DFT results

| Formula | Symmetry | Case | Theory | Remark | Result |
|---|---|---|---|---|---|
| Ge2SeTe | R3m | As substituting for Te, 1 in 7 | PET-OMat-S (machine-learned potential) | - | substitutional energy 0.4 eV |
| Ni<sub>2</sub>Co<sub>5</sub>Mn<sub>3</sub> | P4/mmm | (110) facet, 3.4 Å film | DFT-PBEsol | not the ground state | surface energy γ 2.7 J/m2 |
| Sc<sub>2</sub>GeSe<sub>4</sub> | I4<sub>1</sub>/amd | - | DFT-HSE06 | - | calculated maximum bandgap in the neighbourhood of the Fermi energy 1.323 eV; calculated HOMO-LUMO energy gap ΔE<sub>HL</sub> 1.323 eV |
| Sr2LaAg6 | P6/mmm | (10-10) surface, 7.1 Å film | DFT-r2SCAN | - | WF 3.3 eV |
| Al<sub>6</sub>Fe | Cmcm | - | BEEF-vdW | - | density of states within about 0.4 eV of the Fermi energy 0.336 states/eV per atom |
| NiK<sub>4</sub>O<sub>4</sub> | C2/m | - | DFT-HSE06 | - | magnetic moment per atom 0.2 μB/atom |
| Ti3MoC3 | Cmcm | (001) surface, 6.4 Å film | DFT-r2SCAN | - | average nearest-neighbor distance 2.085 Å; separation of the film's two opposite outermost atomic planes 4.510 Å; closest atom–atom distance 2.053 Å |
| GaIn<sub>2</sub>As<sub>2</sub>Sb | Pmm2 | tin-on-gallium substitution (next to 4 As), 1 in 4 | DFT-HSE06 | - | calculated HOMO-LUMO energy gap ΔE<sub>HL</sub> 0.000 eV |